Formula & System & Functional & Remark & E_ads (negative for exothermic adsorption) [eV] \\
\hline
(111)B-oriented GaAs with a clean 2×2 surface & reaction InCl(g) → InCl* (adsorption of a growth species), 1.66 nm² supercell & RPBE//r²SCAN+rVV10 & not checked against measurements; a bond of the slab itself opens & -0.01 \\